Calculated properties

the aqueous cleavage of the In-N bond of In(NH2)2(NH3)-NHIn(NH2)2(NH3) (a cluster model of InN) by acid hydrolysis with H3O⁺, 3 further explicit waters, etchant at 1 mol/L, hydrolysis | PBE0-D3(BJ)/SMD//B3LYP-D4 (remark: this method missed its lab check; the metal has fewer neighbors than in many solids, so may react far more easily than its film; the metal may hold too few waters; ωB97M-V's barriers on metals are below measured ones; forms with a further bridge, which can be much lower, were left out) | free energy of activation ΔG_act (25 °C, max. rise from reactants or any prior minimum): 73.8 kJ/mol | log10 k (Eyring, per bond, k in s⁻¹, 25 °C, 1 M etchant): -0.1